Computed values

carbon on the oxygen site near the interface of a-SiO2 on a-InGaZnO4, a-InGaZnO4 side of interface 1, d = 1.7 Å by DFT-HSE06 (remark: one site in one model; shallow levels aren't counted; includes a wider rearrangement of the stack; its depth differs with its charge) → stable charge state across the a-InGaZnO4 band gap 6 e